DFT results

Zr-site Ge neighboring Zr-site Ga in monoclinic ZrO$_{2}$ (charge 0, spin 1/2, about C1 symmetry, nucleus: Zr with 7 O at 2.07 to 2.24 Å, 3.89 Å from the atom with the most spin) was studied in PBEsol on HSE06 geometries (remark: a lower, rearranged state exists; the isotropic part is numerically unsure by about 3 MHz; the isotropic part lacks core polarization), where its isotropic component of the ⁹¹Zr hyperfine tensor equals 2.07 MHz.
CH$_{3}$CH$_{2}$I* → C$_{2}$H$_{5}$* + I* on Rh(111) precovered with 5.0 I/nm² (1.01 nm² cell) was studied in harmonic transition-state theory on optB88-vdW//rev-vdW-DF2 (remark: the same calculation in rev-vdW-DF2 missed its lab check on clean surfaces' barriers), where its log10 k$_{f}$(200 °C) in s⁻¹ equals 6.4, its log10 k$_{f}$(300 °C) in s⁻¹ equals 7.6, its log10 k$_{f}$(400 °C) in s⁻¹ equals 8.5 and its log10 of the reverse rate coefficient in s⁻¹ per surface site at 300 °C, for unit coverages of the reacting species equals 5.2.
The band of the bend of OH bonded to Si (mixed with the Si-O stretch of OH bonded to Si; the 2nd highest in wavenumber of 3 such; one mode per cell) at the reacting site before the step O-H* + O-Hf(OH)3* → (O)2Hf(OH)2* + H2O (earlier: HfCl4 binds at O-H and loses Cl as HCl, then H2O replaces the grafted group's Cl with OH, releasing HCl (three times)) on amorphous SiO2 with 4.1 OH per nm² (1.5 nm² cell) was studied in PBEsol (remark: not checked against measurements; one small patch, and a learned potential made the glass; rough, from few k-points), where its total in-plane IR intensity per cell (both components added) equals 120 km/mol.
Within HSE06-D3(BJ)//r2SCAN+rVV10, the reaction Si-H* + MgCp2 → Si-C5H5* + MgH(C5H5) (ligand's swap with surface hydrogen) on H-terminated Si(100)-(2×1) with one H per dimer atom (1.18 nm² cell) (remark: not checked against measurements) is found to have a pre-reaction adsorption energy (negative = energetically favorable) of -0.61 eV, a reaction energy from separated reactants to separated products of 1.05 eV, a reaction energy from isolated reactants to adsorbed products (before desorption) of 0.69 eV and an energy change on desorption of the product molecule (adsorbed → gas) of 0.36 eV.
CH$_{2}$C(O)CHCCH adsorbed on the Al/Ru-terminated RuAl(110) surface was studied in rev-vdW-DF2 (remark: this method missed its lab check), where its E$_{form}$ (ref. CH$_{4}$(g), H$_{2}$O(g), H$_{2}$(g)) equals 4.78 eV.
Within PBEsol, one Pt adatom on the Mo(110) surface biaxially compressed by 3% (remark: not checked against measurements) is found to have a surface migration energy by the hopping mechanism, easiest direction of 0.596 eV.
Within r²SCAN, Hf-site Ba in tetragonal HfO$_{2}$ (remark: this charge state isn't settled) is found to have a closest barium–oxygen distance, charge state 0 of 2.51 Å, an off-center displacement of Ba (charge state 0) of 0.21 Å, a closest barium–oxygen distance, charge state -2 of 2.49 Å, an off-center displacement of Ba (charge state -2) of 0.00 Å, a closest barium–oxygen distance, charge state -4 of 2.46 Å and an off-center displacement of Ba (charge state -4) of 0.03 Å.
Within BEEF-vdW on rev-vdW-DF2 geometries, an ordered monolayer of the phosphonic acid C2H7O3P (R-PO(OH)2 → RPO3H* + ½ H2, R = ethyl) on adsorbate-free Cu(100) surface (remark: this kind of calculation missed its lab check; at one density or more, a proton has passed between the heads, so the equation gives their average form) is found to have a SAM packing density with the lowest energy per adsorbate (3.94 vs 4.51 vs 5.26) of 4.51 molecules/nm².
Within r2SCAN on HSE06 geometries, Ge on Al's site next to La on Al's site in α-Al2O3 (R-3c) (charge 0, spin 1/2, about C1 symmetry, nucleus: O with 3 Al at 1.84 to 1.98 Å, 1 Ge at 2.15 Å and 1 La at 2.82 Å, 2.15 Å from the atom with the most spin) (remark: this charge is never the stable one) is found to have a ¹⁷O quadrupole coupling constant of 1.70 MHz and an integrated spin magnetization in the atom's Voronoi volume of 0.140 electrons.
S diffusion along the symmetric tilt grain boundary of hcp Ru with boundary plane (11$\bar{2}$1) and tilt axis [1$\bar{1}$00] was studied in PBEsol (remark: the same calculation in r2SCAN missed its lab check), where its E$_{seg}$ relative to the most stable bulk Ru site (negative = bound) equals -1.41 eV.
Within r²SCAN, an O atom (bonded to 2 In and 1 Ga at 1.85 to 2.15 Å) in a-In–Ga–Zn–O with cation ratio In:Ga:Zn = 3:2:1 (defect-free, quenched sample 6) (remark: such values missed their lab check; a learned potential made the glass) is found to have a C_Q (e²qQ/h) of ¹⁷O of 5.33 MHz and a η$_{Q}$ of 0.22.
Within r2SCAN+rVV10, the reaction Si-O + HBr → Si-Br + H-O of one molecule with one Si-O bond in amorphous SiOCN containing 11 atomic percent hydrogen (modeled as Si$_{40}$O$_{40}$N$_{18}$C$_{10}$H$_{14}$) (at one 1.67 Å bond picked for a low product, with the attacked Si bonded to 3 O and 1 C, and the leaving O to 2 Si at an angle of 153° to the bond, at the transition state) (remark: the glass is a bond-switching model) is found to have a Si(attacked)–O(leaving) distance of 2.09 Å, an internuclear distance r between the attacked silicon and the bromine of the attacking molecule of 3.13 Å, a Br–H distance (Br from the molecule, H the transferred atom) of 1.89 Å and a separation between the departing oxygen and the hydrogen being transferred of 1.05 Å.